Computed values

Formula  Space group  Method  Average DOS within approximately ±0.4 eV of the Fermi level [states/eV per atom]
monoclinic Sn2Hf2S3Te3Se2  Pm  revPBE  0.215